Formula  Space group  Case  Theory  Remark  Result
NaCa3VN4  P-1  -  r²SCAN  -  density 3.11 g cm⁻³; energy above the convex hull of competing phases 10 meV/atom; cohesive energy per atom 4.61 eV/atom
SrCa3Mg4Si8O24  P2  -  r²SCAN  -  density 3.41 g cm⁻³; energy above the convex hull of competing phases 2 meV/atom; cohesive energy per atom 6.20 eV/atom
(31-2)-oriented Ca4MnO5 surface  C2/m  -  r²SCAN+U  -  surface energy per unit area 0.76 J m-2
Zr5Ga2C3  R-3m  -  r²SCAN+rVV10  -  calculated electronic band gap 0.00 eV
Ta3Cr3N  Fd-3m  Vac_N^{0} center  r²SCAN  -  M_tot(with vacancy) − M_tot(pristine) -0.88 Bohr magnetons
(101)-oriented TmPd2Si surface  Pnma  -  r²SCAN  -  electron work function 3.29 eV
CeNiAl  P-62m  (10-10) surface, no spin  r²SCAN  -  electron work function 2.66 eV
K2Mo3O10  C2/c  -  G₀W₀@r²SCAN, before the exciton  -  calculated G0W0 band gap without excitonic effects 5.76 eV
CaSb4Te7  P-3m1  Sn_Sb center  a hydrogen-like model (on r²SCAN+rVV10's band mass)  a hydrogen-like estimate  min(E_T − E_V, E_C − E_T) for the deepest defect level 0.00 eV; acceptor transition level of the dopant relative to the valence-band maximum 0.00 eV
Ag2HgSiTe4  I-42m  Rh_Ag center  r²SCAN+rVV10, against HSE06's band edges  -  donor depth below E_c 0.40 eV; min(E_T − E_V, E_C − E_T) for the deepest defect level 0.27 eV; photon energy ħω_max at the maximum of the defect emission band 0.26 eV
Bi4SeS5  C2/m  interstitial C  a hydrogen-like model (on r²SCAN+rVV10's band mass)  a hydrogen-like estimate  donor depth below E_c 0.00 eV; min(E_T − E_V, E_C − E_T) for the deepest defect level 0.02 eV
weberite Ca2Sb2O7  -  -  r²SCAN  -  heat of formation -2.35 eV/atom